{"compound": "monoclinic Pt₆STe₅(010) slab", "space_group": "Cm, #8", "system": "d_slab = 11.7 Å", "method": "DFT-PBEsol", "specific surface energy [J m⁻²]": 1.03}
{"compound": "monoclinic FeAsS(001) slab", "space_group": "P2₁/c, #14", "system": "d_slab = 10.5 Å", "method": "DFT-PBEsol", "remark": "doubtful", "specific surface energy [J m⁻²]": 1.34}
{"compound": "monoclinic AlBP₂(010) slab", "space_group": "Cm, #8", "system": "d_slab = 8.3 Å", "method": "DFT-PBE", "remark": "doubtful: it includes the strain energy of another functional's geometry", "specific surface energy [J m⁻²]": 0.72}
{"compound": "monoclinic Pb₄S₃Te(100) slab", "space_group": "C2/m, #12", "system": "d_slab = 14.2 Å", "method": "DFT-PBE", "specific surface energy [J m⁻²]": 0.33}
{"compound": "monoclinic TiGeSi(001) slab", "space_group": "C2/c, #15", "system": "d_slab = 6.5 Å", "method": "SevenNet-l3i5 (machine-learned potential)", "specific surface energy [J m⁻²]": 1.47}
{"compound": "zinc-blende ZnSe", "space_group": "F-43m", "system": "(110) surface, 8.0 Å film", "lab value": "surface energy = 0.6 J/m² ((110) face, fracture energy, fracture experiments)", "method": "CHGNet 0.3.0+D3(BJ) (machine-learned potential)", "specific surface energy [J m⁻²]": 0.50}
{"compound": "PbSiGe2", "space_group": "R3m", "system": "(11-20) surface, 8.3 Å film", "method": "DFT-PBE", "remark": "doubtful: it includes the strain energy of another functional's geometry", "specific surface energy [J m⁻²]": 0.56}
{"compound": "rhombohedral B₄N₂AsP(112̄0) slab", "space_group": "R3m, #160", "system": "d_slab = 4.5 Å", "method": "DFT-PBE", "specific surface energy [J m⁻²]": 0.38}
{"compound": "trigonal Sn₂GeSeTe₂(112̄0) slab", "space_group": "P3m1, #156", "system": "d_slab = 6.4 Å", "method": "DFT-PBEsol", "specific surface energy [J m⁻²]": 0.42}
{"compound": "TiRh", "space_group": "R-3m", "system": "(11-20) surface, 8.8 Å film", "method": "DFT-PBEsol", "specific surface energy [J m⁻²]": 2.00}
{"compound": "CuPt-ordered Ga₂PAs(112̄0) slab", "system": "d_slab = 6.0 Å", "method": "DFT-PBE", "specific surface energy [J m⁻²]": 0.68}
{"compound": "trigonal Hg₂SSe(112̄0) slab", "space_group": "P3m1, #156", "system": "d_slab = 4.3 Å", "method": "PBE+D4", "remark": "doubtful: it includes the strain energy of another functional's geometry", "specific surface energy [J m⁻²]": 0.24}
{"compound": "orthorhombic CrTaO₄(100) slab", "space_group": "Pmn2₁, #31", "system": "d_slab = 4.5 Å", "method": "WC", "remark": "doubtful: it includes the strain energy of another functional's geometry", "specific surface energy [J m⁻²]": 1.65}
{"compound": "rutile GeO₂(001) slab", "system": "d_slab = 5.8 Å", "method": "DFT-PBEsol", "specific surface energy [J m⁻²]": 1.34}
{"compound": "LiIr", "space_group": "P-6m2", "system": "(11-20) surface, 5.3 Å film", "method": "DFT (LDA)", "specific surface energy [J m⁻²]": 2.59}
{"compound": "tetragonal Ti₄NbRu₅(101) slab", "space_group": "P4/m, #83", "system": "d_slab = 11.2 Å", "method": "DFT-PBEsol", "specific surface energy [J m⁻²]": 3.05}
{"compound": "wurtzite BeO(112̄0) slab", "system": "d_slab = 10.8 Å", "method": "SevenNet-0 (machine-learned potential)", "specific surface energy [J m⁻²]": 1.27}
{"compound": "rhombohedral InScZnO₄(112̄0) slab", "space_group": "R3m, #160", "system": "d_slab = 5.1 Å", "method": "SevenNet-0 (machine-learned potential)", "specific surface energy [J m⁻²]": 1.02}
{"compound": "orthorhombic SnSiO₄(100) slab", "space_group": "Pmn2₁, #31", "system": "d_slab = 8.9 Å", "method": "DFT-r2SCAN", "specific surface energy [J m⁻²]": 1.40}
{"compound": "trigonal InAlSbAs(112̄0) slab", "space_group": "P3m1, #156", "system": "d_slab = 10.9 Å", "method": "DFT-PBE", "specific surface energy [J m⁻²]": 0.42}
{"compound": "hexagonal NiCu(112̄0) slab", "space_group": "P6̄m2, #187", "system": "d_slab = 4.9 Å", "method": "DFT-r2SCAN", "remark": "doubtful: it includes the strain energy of another functional's geometry", "specific surface energy [J m⁻²]": 2.16}
{"compound": "lautite (CuAsS)", "system": "(010) surface, d_slab = 3.8 Å", "method": "DFT-r2SCAN", "specific surface energy [J m⁻²]": 0.42}
{"compound": "hexagonal Ca₂SbBr(112̄0) slab", "space_group": "P6̄m2, #187", "system": "d_slab = 10.6 Å", "method": "PBE+D3(BJ)", "remark": "doubtful: it includes the strain energy of another functional's geometry", "specific surface energy [J m⁻²]": 0.19}
{"compound": "h-TiAl₂(010) slab", "system": "d_slab = 12.1 Å", "method": "MACE-MPA-0 (machine-learned potential)", "specific surface energy [J m⁻²]": 1.68}